Computed values

DFT (PBEsol) predicts that NiRuSi4 (space group P4/mmm) (superlattice period 1 + 1) has a formation energy from the elements of -0.43 eV atom⁻¹.